[HSE06] gallium zirconium iodide Ga2ZrI6 in R-3: computed smallest direct band-gap energy E_g,dir = 1.75 eV
[HSE06] Ag16Cu8AuO32P7 in P1: computed smallest direct band-gap energy E_g,dir = 0.53 eV